Computed values

NbMo₂CrN₄ (P2/m), +1.5% biaxial strain parallel to (100) by AM05 -> calculated energy gap 0.00 eV